Simulation summary

compound & space group & case & theory & remark & calculated band gap [eV] \\
\hline
NiLi7 & Fm-3m & - & HSE06 & - & 0.00 \\
orthorhombic ordered Ba₀.₅Sr₀.₅SbO₂Cl & No. 38 & - & HISS+SOC & - & 4.51 \\
monoclinic ordered K₀.₅Na₀.₅NbO₃ & No. 6 & (001) in-plane biaxial strain of -1.5% & vdW-DF & - & 2.02 \\
rhombohedral InCrO₂ & No. 166 & (11-20) in-plane biaxial strain of +0.5% & HSE06 & doubtful & 0.72 \\
ThOsH6 & R-3m & at 6 GPa & HSE06 & doubtful: the k-points may have missed a band edge, or a crossing of bands & 3.20 \\
hexagonal Au₂SbTe & No. 187 & - & PBEsol & - & 0.00 \\
Pb2ZnO2I2 & C2/m & on the lattice of Pb2CdO2I2 & GW (G₀W₀@r2SCAN) & - & 3.06 \\
Sc2GaAl2N5 & R3m & on the lattice of Sc2InAl2N5 & GW (G₀W₀@r2SCAN) & - & 1.91 \\
orthorhombic ordered TiW₀.₅Mo₀.₅SSe₃ & No. 25 & (010) in-plane biaxial strain of +2% & HSE06+D3(BJ) & - & 0.00 \\
tetragonal CsKHgO₂ & No. 107 & using the CsRbHgO₂ cell parameters & AM05 & - & 1.90 \\
orthorhombic Ti₂Cr & No. 63 & pressure: 8 GPa & LDA (VWN) & - & 0.00 \\
rhombohedral CsNa₂RhCl₆ & No. 148 & - & DD-RSH-CAM & - & 6.78 \\